gaseous GaCl2(hmds), name: (bis(trimethylsilyl)amido)dichlorogallium by G0W0@ωB97X-D3(BJ)//ωB97X-D3(BJ) (remark: not checked against measurements) => binding energy of occupied level 20, counted from the highest, with levels of like energy grouped 23.2 eV, binding energy of occupied level 21, counted from the highest, with levels of like energy grouped 24.3 eV, binding energy of occupied level 22, counted from the highest, with levels of like energy grouped 24.7 eV, binding energy of occupied level 23, counted from the highest, with levels of like energy grouped 25.3 eV, binding energy of occupied level 24, counted from the highest, with levels of like energy grouped 27.3 eV, binding energy of occupied level 25, counted from the highest, with levels of like energy grouped 27.4 eV
gaseous GaCl3(OMe2), name: trichloro(dimethyl ether)gallium by G0W0@ωB97X-D3(BJ)//ωB97X-D3(BJ) (remark: not checked against measurements) => binding energy of occupied level 20, counted from the highest, with levels of like energy grouped 27.4 eV, binding energy of occupied level 21, counted from the highest, with levels of like energy grouped 34.0 eV